Calculated properties

| Compound | Space group | System | Theory | Remark | Result |
|---|---|---|---|---|---|
| Mg2Pd3Sb | P-3m1, No. 164 | - | OFR2 | - | calculated energy band gap 0.00 eV |
| Cu2HgGeTe2SSe | Cm, No. 8 | uniaxial strain ∥ [001]: +2.4% | r2SCAN+SOC | - | density of states within about 0.2 eV of the Fermi energy 0.059 states/eV per atom; strain energy 3.017 meV/atom; σ (uniaxial, tension positive) 1.619 GPa |
| Y2CoRh2Ge | C2/m, No. 12 | - | LDA | - | density of states within about 0.4 eV of the Fermi energy 0.754 states/eV per atom |
| RhAlBr6 | C2, No. 5 | using the RhAlCl6 cell parameters | rVV10 | without LO-TO splitting | maximum zone-center phonon frequency (no LO-TO splitting) 328 cm^-1 |